Calculated properties

According to r2SCAN+rVV10, Ga16V2O29 (P321) has a net magnetization of 0.00 μB per atom. At the SCAN level, ScAl3C3 (Pnma) shows a calculated band gap of 0.40 eV. At the r2SCAN meta-GGA level, the (103) face of ScNiAl (Imma) (no spin) shows a work function φ of 3.89 eV. According to r2SCAN meta-GGA, Ba2IrAu2 (Cmcm) has a bulk modulus B of 49 GPa. According to r2SCAN meta-GGA, Dy2ScSi2 (P4/mbm) has a volume per atom of 22.1 Å³/atom. At the r2SCAN meta-GGA level, ScTa4Ge3 (I4/mcm) shows a modulus of elasticity in shear of 105 GPa and a Young's modulus (Y) of 263 GPa. At the r2SCAN meta-GGA level, ZnP2I (P21/c) shows a formation enthalpy of -0.35 eV per atom. According to r2SCAN meta-GGA, CaW4Ru45Os6 (P-6m2) has a formation enthalpy of 0.02 eV per atom.